DFT results

formula & case & method & remark & ΔE$_{B}$(O 1s, initial state) with respect to the pristine-film O average [eV] & O 1s binding energy shift without final-state effects, relative to the same atom in the absence of the defect [eV] \\
\hline
amorphous InGaZnO4 of low density (5.53 g/cm³) & O atom (bonded to 1 In and 2 Ga; 2.86 Å from the defect) at an O vacancy holding one H (charge -1; as H on metal; the missing O was bonded to 1 Ga and 2 Zn; nearest metals Ga at 1.8 Å, Zn at 2.1 Å, Zn at 2.6 Å, In at 2.9 Å and Ga at 3.1 Å) & DFT (r2SCAN) & not checked against measurements; a learned potential made the glass; the structure isn't a minimum in HSE06; it may ionize in a larger cell; metals trap two of the electrons, and in HSE06 such forms are almost never as stable as charge +1; includes a lasting rearrangement of the glass; without the cell's charged background, about 0.2 eV higher per unit of positive charge; with the core hole its sign may differ & 0.17 & 0.25 \\